Calculated properties

According to r²SCAN, an O atom (bonded to 2 Ga and 2 Zn; 3.93 Å from the defect) at an O vacancy (charge +2; the missing O was bonded to 2 In and 2 Zn; nearest metals In at 2.4 Å, Zn at 2.4 Å, Zn at 2.5 Å, In at 2.7 Å and Ga at 3.4 Å) in a-InGaZnO4 (low density, 5.24 g/cc) (remark: such values missed their lab check; a learned potential made the glass) has a quadrupole coupling C_Q of ¹⁷O of -4.61 MHz and a field-gradient asymmetry η of 0.84.